DFT results

Within PBE, a (110)-oriented film of MnNi2Si (about 8 Å thick, with Fe for the outermost Mn) is found to have a theoretical E_gap of 0.00 eV.
Within PBEsol, the CoNiCu (1 0 0) surface in Imm2, no. 44 (4.9 Å film) is found to have a density of electronic states g(E) within roughly 0.2 eV on either side of the Fermi level of 1.334 states/eV per atom, a DOS spin polarization near EF of -73.59 % and a maximum spin magnetic moment on a single atom of 1.861 Bohr magnetons.
N substituting for O (site 2 of 3) in In2Si2O7 in C2/m (14.3% N) was studied in PBEsol, where its theoretical width of the largest electronic gap close to EF equals 1.288 eV and its theoretical electronic gap between occupied and empty levels equals 0.428 eV.
A neutral sulfur vacancy defect (Vac_S) (site 7 of 12) in Ca4Hf3ZrS12 in Pm, no. 6 (40-atom cell, from the pure elements) was studied in PET-OMat-S+D3(BJ) (machine-learned potential), where its energy of formation equals 3.72 eV.